Simulation summary

Formula, Space group, Theory, Remark, ΔHf [eV/atom]
Ir2BaBP, I4mm, DFT (r2SCAN), -, -0.8
Cu2In2STeSe2, C2, PET-MAD-S 1.6 (machine-learned potential), -, -0.5
Zn4MgTe2Se3, Cm, DFT (r2SCAN), -, -0.8
CSi5, P2/m, DFT (r2SCAN), -, 0.3
Hf2S4Br3Cl, P1, HSE06+D3(BJ), -, -1.5
Rh5Ag2, I4/mmm, vdW-DF2, doubtful: it includes the strain energy of another functional's geometry, 0.2
TaMg2O3, P-3m1, MS1, -, -2.3
Tl4InBr3I2, C2/m, DFT (PBEsol), -, -0.8
Ti2ZrC, P63/mmc, r²SCAN+SOC, -, -0.5
InNb4B2P, P-6m2, MACE-MPA-0 (machine-learned potential), -, -0.6
W3VC4, P-6m2, PET-OMat-S (machine-learned potential), -, -0.2
VTi3Si4, Pmmm, r²SCAN+D3(BJ), -, -0.5
CuPt2Rh, Pmmm, DFT (LDA), -, 0.0
Ni2PtCo, P4/mmm, MACE-MPA-0 (machine-learned potential), -, -0.1
AlScN2, Pmmm, PET-OMAD-S (machine-learned potential), -, -1.7
InAu5, P-62m, DFT (r2SCAN), -, -0.1